Within HSE, Y$_5$Al$_3$Se$_{12}$ (space group #230) is found to have a calculated smallest direct gap of 1.93 eV and a calculated band gap including spin-orbit coupling of 1.82 eV. Within r²SCAN, LiRh$_3$Cu$_4$In$_8$ (space group #221) is found to have an atomic volume of 16.6 Å³/atom. Nd$_2$Se$_2$S (space group #62) was studied in r2SCAN+rVV10, where its crystal density equals 6.16 g/cm3 and its energy relative to the most stable decomposition products equals 29 meV per atom. CaMgAlPN4 (space group P31) was studied in r²SCAN, where its crystal density equals 3.24 g/cm3, its energy relative to the most stable decomposition products equals 32 meV per atom and its cohesion energy equals 5.04 eV/atom. Within r2SCAN+U+rVV10, Ca$_2$Ni$_5$O$_{12}$ (space group #2) (face: (0 0 1)) is found to have a relative area of the most exposed facet family in the Wulff construction of 33 %, an equilibrium morphology flatness of 1.52, an equilibrium crystal shape (ECS) elongation of 1.22, a sphericity of the equilibrium crystal shape of 0.87 and an area fraction of {001} facets in the Wulff shape of 33 %. Measurements on ZnSeO4 (phase not stated) find a formation enthalpy of -664.73 kJ/mol (298.15 K, solution calorimetry). ZnSeO4 (space group I-4) was studied in r²SCAN, where its enthalpy of formation equals -1.00 eV/atom. a Zr$_3$Zn$_2$Si$_3$(001) slab (space group #51) was studied in r²SCAN (remark: on (001), next to Zn), where its energy barrier for dissociating gaseous H$_2$ on the surface (r²SCAN) equals 0.66 eV, its r2SCAN transition-state energy for H$_2$ dissociation equals 0.66 eV and its E$_{ads}$(dissociated H$_2$, adjacent fragments, r2SCAN) equals -0.49 eV. a Ti$_3$TaSi$_4$(210) slab (space group #6) was studied in r²SCAN, where its specific surface energy equals 1.51 J m⁻². LiThSnP$_3$ (space group #164) was studied in HSE, where its calculated bandgap energy equals 0.89 eV. tetragonal red lead (face: (0 0 1)) was studied in r²SCAN, where its area fraction of {001} facets in the Wulff shape equals 0.0 %. The (10-10) surface of BaSrAs2 (space group P-62m) was studied in r²SCAN, where its specific surface energy equals 0.78 J m⁻². ZnIn$_2$SnN$_4$ (space group #31) was studied in HSE, where its calculated smallest direct gap equals 0.99 eV and its calculated band gap including spin-orbit coupling equals 0.99 eV. Within r²SCAN, Ba$_2$CdSeO$_6$ (space group #225) is found to have an enthalpy of formation of -1.91 eV/atom. Hf$_2$ZrO$_6$ (space group #14) was studied in r²SCAN, where its B$_0$ equals 199 GPa. a CdHf$_2$Zr$_2$N$_3$(10$\bar{1}$0) slab (space group #194) was studied in r²SCAN, where its specific surface energy equals 1.87 J m⁻². Within RPBE, a Pt$_2$Nb$_4$N$_3$(0001) slab (space group #166) (slab: large) is found to have a hydrogen adsorption energy calculated with the RPBE functional of -0.14 eV, an adsorption energy of OH calculated with the RPBE functional of 0.47 eV and a ΔE(*H) − ΔE(*OH) (GGA-RPBE) of -0.61 eV. Ni12In2AlTe2 (space group I4mm) was studied in r²SCAN, where its calculated bandgap energy equals 0.00 eV. Within HSE, SrHfTeO$_6$ (space group #149) is found to have a calculated smallest direct gap of 4.75 eV and a calculated band gap including spin-orbit coupling of 4.61 eV. Experiment gives As2Se3 (amorphous) an optical gap of 1.8 eV (bulk glass). Experiment gives As2Se3 (phase not stated) a smallest direct gap of 2.0 eV (single crystal, 300 K, optical absorption). As$_2$Se$_3$ (arsenic triselenide) (space group #14) was studied in HSE, where its calculated smallest direct gap equals 2.44 eV and its calculated band gap including spin-orbit coupling equals 2.22 eV. ZrIr$_2$Pd$_2$ (space group #65) was studied in r²SCAN, where its atomic volume equals 15.5 Å³/atom. Within r²SCAN, the (051) surface of Co3AlSi5 (space group Imm2) (no spin) is found to have a specific surface energy of 1.82 J m⁻². Within r²SCAN, LaMo$_6$Se$_8$ (space group #148) is found to have an atomic volume of 21.3 Å³/atom. CsRb3V4F12 (space group P63/mmc) was studied in r2SCAN+U, where its rigidity modulus equals 31 GPa and its Young's modulus equals 80 GPa. Bi$_2$Se$_3$ (bismuth selenide) (space group #165) was studied in vdW-DF3-opt2, where its total magnetic moment per atom equals 0.00 Bohr magnetons per atom. Be$_2$BPN$_4$ (space group #7) was studied in r²SCAN, where its calculated bandgap energy equals 5.81 eV. Experimentally, SnO2 (P42/mnm) has a band gap of 3.6 eV (n-type). rutile tin dioxide (space group #136) was studied in HSE, where its calculated smallest direct gap equals 2.92 eV. Within r2SCAN+rVV10, Ti$_6$Re$_2$Os$_3$Hg$_5$ (space group #115) is found to have a calculated bandgap energy of 0.00 eV. Within an optimally tuned hybrid (PBE-based, with a spin-orbit correction), AcWO$_4$Cl (space group #14) is found to have a calculated smallest vertical gap minus fundamental gap at the optimally tuned hybrid level of 0.02 eV. Within revTPSS, an interstitial helium atom (He$_\text{i}$) in Sc$_2$NbAlC$_2$ (space group #194) is found to have a ΔM$_{tot}$ of the cell on adding one He atom of 0.00 μ_B. Within r²SCAN, Mo$_3$AsTe$_3$ (space group #148) (nonmagnetic calculation) is found to have a crystal density of 7.05 g/cm3, a cohesion energy of 3.98 eV/atom and a N(E$_F$) of 0.61 per eV per atom. CdGeN$_2$ (cadmium germanium nitride) (space group #33) was studied in r2SCANh, where its total magnetic moment per atom equals 0.00 Bohr magnetons per atom. Within r²SCAN, TiV2Mn2 (space group I4/mmm) is found to have a largest atomic magnetic moment of 1.45 μ_B, a μ$_{0M}$ of 0.00 T, a magnitude of the spin polarization at the Fermi level of 0.00 % and a FM stabilisation energy against the most favourable competing order of -6 meV per magnetic atom.